Calculated properties

Compound  Method  Remark  Bond dissociation energy at 0 K [eV]
gas-phase dissociation InH3(NMe3) → InH3 + NMe3  CCSD(T)//ωB97X-D3(BJ)  not checked against measurements  1.00